amorphous SiO2 surface with 4.1 OH groups per nm², band of the antisymmetric Si-C stretch of CH3 bonded to Si (mixed with the skeletal bend at Si bonded to two C and two O; rock of CH3 bonded to Si; one mode per cell) at the reacting site after the step O-H* + O-SiMe2(NMe2)* → (O)2SiMe2* + HNMe2 (earlier: SiMe2(NMe2)2 binds at O-H and loses NMe2 as HNMe2), simulation cell of 1.5 nm²
functional: DFT (PBEsol)
remark: not checked against measurements; one small patch, and a learned potential made the glass; the product may have lower forms
infrared intensity (per cell, field normal to the surface): 11 km/mol

clean Si(111)-2×2 with adatoms, band of the symmetric Si-H stretch of SiH3 bonded to Si (one mode per cell) at the reacting site after the step Si2H6(g) → Si2H5* + H* (at an adatom and the nearest rest atom (bare Si and bare Si)), simulation cell of 1.5 nm²
functional: rev-vdW-DF2
remark: not checked against measurements; the product may have lower forms
infrared intensity (per cell, field normal to the surface): 0.5 km/mol